Calculations on MoGeO$_{2}$ (C2/m) with DFT-r2SCAN yield an enthalpy of formation of -1.28 eV per atom. Calculations on MgHg$_{3}$S$_{2}$Te$_{2}$ (Amm2) with PBEsol+D3(BJ) yield an enthalpy of formation of -0.35 eV per atom. With SCAN, we obtain for ordered Hf$_{0.25}$Ti$_{0.75}$Se$_{2}$ (P1) (remark: doubtful: it includes the strain energy of another functional's geometry) an enthalpy of formation of -1.12 eV per atom. With PET-OMat-S (machine-learned potential), we obtain for Ca$_{2}$CdIn (P4/mmm) an enthalpy of formation of -0.43 eV per atom. With WC, we obtain for Rb$_{2}$NaLiTe$_{2}$ (P-4m2) an enthalpy of formation of -1.01 eV per atom. Calculations on SnTi2Te6 (C2/m) with revTPSS (remark: doubtful: it includes the strain energy of another functional's geometry) yield an enthalpy of formation of -0.53 eV per atom. With SG4, we obtain for TaNbZn (P4/nmm) an enthalpy of formation of 0.13 eV per atom. Calculations on RbLiBr2 (P4/nmm) with DFT (LDA) yield an enthalpy of formation of -2.02 eV per atom.